Calculated properties

Crystal & Symmetry & System & Functional & Remark & Result & experiment \\
\hline
Mg2PCl & P3m1 & - & RPBE+D3 & - & cell volume per atom 21.6 Å³ per atom & - \\
orthorhombic strontium scandium titanium oxide (SrSc$_{2}$TiO$_{6}$) & Imm2 & keeping the BaSc$_{2}$TiO$_{6}$ lattice & HSE06 & - & computed bandgap energy 4.56 eV & - \\
monoclinic ZnMgSi$_{2}$O$_{6}$ & C2/c & shear strain of +2.25% between the [100] and [010] directions & r2SCAN & - & mean nearest-neighbour distance 1.695 Å; d$_{min}$(Zn–first shell) 1.936 Å; first-shell Zn bond distance (max.) 2.045 Å & - \\
tetragonal ZrO$_{2}$ & - & - & PBE & - & computed bandgap energy 4.06 eV & band gap 5.8 eV (tetragonal) \\
tetragonal indium silver oxide (InAgO) & P4/mmm & - & WC & - & cell volume per atom 17.1 Å³ per atom & - \\
tetragonal Ni-Cu-Zn compound NiCu$_{2}$Zn & P4/mmm & uniaxial strain ε = -0.8% along [110] & PBE & - & mean density of states in a window of roughly ±0.2 eV centred on E$_{F}$ 0.289 states/eV per atom; avg. Fermi velocity v$_{F}$ 6.155 10⁵ m/s; E$_{strained}$ − E$_{unstrained}$ 0.481 meV per atom; uniaxial stress (tension positive) -1.492 GPa & - \\
Mo2SSe3 & P-3m1 & P-3m1 order with 5% unlike pairs & MS2 & doubtful: it includes the strain energy of another functional's geometry & enthalpy of formation -0.73 eV per atom & - \\
monoclinic zirconium molybdenum oxide (ZrMoO$_{5}$) & Pm & -1% biaxial strain parallel to (010) & MACE-MPA-0 (machine-learned potential) & - & E$_{strained}$ − E$_{unstrained}$ 2.680 meV per atom; half-trace of the in-plane stress tensor (compression negative) -3.026 GPa & - \\